DFT results

NaCdIrH₆ (F4̄3m, #216) was studied in DFT-PBEsol, where its hole mass (harmonic mean over directions) equals 0.827 m_e, its shear modulus (Hill average) equals 28.92 GPa, its Young's modulus (Hill average) equals 74.97 GPa, its elastic constant C11 equals 97.91 GPa and its elastic constant C12 equals 43.08 GPa.

Within PET-OMat-S (machine-learned potential), Al₅P₄As (I4̄m2, #119) (P = 1 GPa) is found to have a mean lattice thermal conductivity at 300 K of 43.36 W/(m K), a lattice thermal conductivity across the c axis at 300 K of 51.64 W/(m K) and a mean lattice thermal conductivity at 300 K with a single isotope of each element of 43.36 W/(m K).

Within hybrid DFT (HSE06), CdZnGeS4 (I-4) is found to have a formation energy of -0.63 eV/atom.

rock-salt ZnO (Fm-3m) (+0.75% uniaxial strain along [001]) was studied in DFT (r2SCAN), where its energy relative to the unstrained cell equals 0.234 meV/atom and its uniaxial stress, positive in tension equals 0.982 GPa.

V2Ag5Au3 (Amm2) was studied in AM05 (remark: doubtful: it includes the strain energy of another functional's geometry), where its energy of mixing from VAu4 and VAg4 in the I4/mmm structure equals 21.39 meV/atom.

NaLiCd₂I₆ (Cm, #8) was studied in PET-MAD-S 1.6 (machine-learned potential), where its bulk modulus equals 14 GPa.

Within DFT-PBEsol, CuHgAl₄ (P4/mmm, #123) is found to have a volume of 17.7 Å³/atom.

Within hybrid DFT (HSE06), Y2ScCu2AgO6 (C2) (remark: doubtful: it includes the strain energy of another functional's geometry) is found to have an energy of mixing from Y2ScCu3O6 and Y2ScAg3O6 in the C2/m structure of 13.67 meV/atom.